Relaxed structures from a DFT study of atomic H adsorbed on Ni-terminated δ-Ni2Si(100) (axes b < a < c) precovered with 15.3 Si per nm²

They can include metastable forms and reference structures, such as a clean host or a free molecule. Learned potentials proposed many of the starting structures, and made any amorphous part.

A slab (HNi48Si40), relaxed in rev-vdW-DF2 with the first 32 atoms held:
89
Lattice="10.2355 0 0 -0.551 10.2207 0 0 0 22.5" pbc="T T F"
Ni 0.311 1.679 6
Ni 7.85 4.234 6
Ni 5.154 6.789 6
Ni 2.457 9.344 6
Ni 4.737 0.949 6.646
Ni 2.041 3.504 6.646
Ni 9.58 6.059 6.646
Ni 6.883 8.614 6.646
Si 9.008 0.055 6.872
Si 6.311 2.61 6.872
Si 3.615 5.165 6.872
Si 0.918 7.72 6.872
Si 2.542 1.332 7.232
Si -0.155 3.887 7.232
Si 7.384 6.443 7.232
Si 4.687 8.998 7.232
Ni 8.507 2.226 7.459
Ni 5.81 4.782 7.459
Ni 3.114 7.337 7.459
Ni 0.417 9.892 7.459
Ni 6.777 0.401 8.104
Ni 4.081 2.956 8.104
Ni 1.384 5.511 8.104
Ni 8.923 8.067 8.104
Ni 0.762 2.154 8.508
Ni 8.3 4.709 8.508
Ni 5.604 7.264 8.508
Ni 2.907 9.819 8.508
Ni 9.268 0.329 9.154
Ni 6.571 2.884 9.154
Ni 3.874 5.439 9.154
Ni 1.178 7.994 9.154
Si 5.003 1.228 9.325
Si 2.302 3.782 9.281
Si 9.847 6.341 9.316
Si 7.151 8.891 9.301
Si 8.782 2.483 9.731
Si 6.051 5.066 9.729
Si 3.369 7.629 9.696
Si 0.685 10.161 9.691
Ni 2.8 1.596 9.908
Ni 0.113 4.168 9.902
Ni 7.65 6.723 9.902
Ni 4.947 9.271 9.913
Ni 7.265 0.857 10.62
Ni 4.51 3.454 10.615
Ni 1.893 6.055 10.677
Ni 9.428 8.601 10.676
Ni 7.816 4.202 10.988
Ni 0.254 1.522 11.136
Ni 5.014 6.728 11.125
Ni 2.308 9.221 11.183
Ni 1.994 3.484 11.529
Ni 4.67 0.877 11.61
Ni 9.536 5.981 11.568
Ni 6.886 8.559 11.569
Si 6.221 2.516 11.898
Si 2.454 1.308 12.136
Si -0.194 3.81 12.139
Si 3.53 5.096 12.07
Si 7.322 6.367 12.13
Si 0.827 7.623 12.057
Si 4.663 8.908 12.133
Si 8.391 10.196 12.092
Ni 8.418 2.275 12.469
Ni 5.841 4.694 12.454
Ni 3.136 7.311 12.84
Ni 0.368 9.935 12.883
Ni 6.726 0.281 13.103
Ni 3.929 2.916 13.1
Ni 1.286 5.406 13.102
Ni 8.874 7.86 13.118
Si 2.492 9.388 13.635
Si 5.099 6.578 13.808
Si 0.059 1.61 13.854
Si 7.504 3.918 14.117
Si 6.727 8.384 14.109
Si 4.653 0.88 14.164
Si 1.777 3.31 14.161
Si 9.199 5.673 14.168
Si 8.076 1.661 14.745
Si 5.22 4.363 14.729
Si 0.216 8.57 14.722
Si 2.058 7.017 14.926
Si 6.506 0.028 15.518
Si 3.713 2.68 15.521
Si 0.842 5.062 15.528
Si 8.479 7.585 15.58
H 3.037 7.393 16.008

A slab (HNi48Si40), relaxed in rev-vdW-DF2 with the first 32 atoms held:
89
Lattice="10.2355 0 0 -0.551 10.2207 0 0 0 22.5" pbc="T T F"
Ni 0.311 1.679 6
Ni 7.85 4.234 6
Ni 5.154 6.789 6
Ni 2.457 9.344 6
Ni 4.737 0.949 6.646
Ni 2.041 3.504 6.646
Ni 9.58 6.059 6.646
Ni 6.883 8.614 6.646
Si 9.008 0.055 6.872
Si 6.311 2.61 6.872
Si 3.615 5.165 6.872
Si 0.918 7.72 6.872
Si 2.542 1.332 7.232
Si -0.155 3.887 7.232
Si 7.384 6.443 7.232
Si 4.687 8.998 7.232
Ni 8.507 2.226 7.459
Ni 5.81 4.782 7.459
Ni 3.114 7.337 7.459
Ni 0.417 9.892 7.459
Ni 6.777 0.401 8.104
Ni 4.081 2.956 8.104
Ni 1.384 5.511 8.104
Ni 8.923 8.067 8.104
Ni 0.762 2.154 8.508
Ni 8.3 4.709 8.508
Ni 5.604 7.264 8.508
Ni 2.907 9.819 8.508
Ni 9.268 0.329 9.154
Ni 6.571 2.884 9.154
Ni 3.874 5.439 9.154
Ni 1.178 7.994 9.154
Si 5.006 1.234 9.315
Si 2.299 3.791 9.296
Si 9.854 6.344 9.339
Si 7.159 8.895 9.297
Si 8.786 2.488 9.692
Si 6.059 5.056 9.734
Si 3.362 7.633 9.695
Si 0.681 10.163 9.702
Ni 2.793 1.605 9.893
Ni 0.105 4.166 9.919
Ni 7.656 6.721 9.893
Ni 4.958 9.282 9.89
Ni 4.517 3.441 10.613
Ni 7.299 0.895 10.654
Ni 1.863 6.066 10.685
Ni 9.448 8.602 10.696
Ni 7.802 4.114 11.033
Ni 4.982 6.7 11.12
Ni 0.178 1.51 11.164
Ni 2.255 9.157 11.236
Ni 1.955 3.464 11.547
Ni 6.853 8.529 11.544
Ni 4.629 0.867 11.574
Ni 9.488 5.957 11.593
Si 6.205 2.485 11.967
Si 3.509 5.07 12.049
Si 2.424 1.286 12.106
Si 9.96 3.744 12.143
Si 7.283 6.331 12.101
Si 4.595 8.865 12.073
Si 8.356 10.17 12.125
Si 0.78 7.578 12.155
Ni 5.81 4.682 12.467
Ni 8.364 2.221 12.724
Ni 3.135 7.257 12.873
Ni 0.359 9.935 12.892
Ni 6.604 0.186 13.015
Ni 3.934 2.898 13.086
Ni 1.197 5.344 13.099
Ni 8.788 7.877 13.097
Si 2.478 9.35 13.682
Si 5.079 6.52 13.841
Si 0.102 1.599 13.895
Si 4.621 0.885 14.107
Si 1.819 3.292 14.139
Si 6.701 8.344 14.056
Si 7.551 3.908 14.227
Si 9.216 5.696 14.193
Si 1.825 6.974 14.71
Si 0.115 8.619 14.72
Si 5.256 4.318 14.755
Si 8.39 1.916 15.22
Si 6.734 0.22 15.263
Si 3.732 2.647 15.522
Si 0.882 5.001 15.583
Si 8.424 7.575 15.579
H 5.614 9.944 16.554
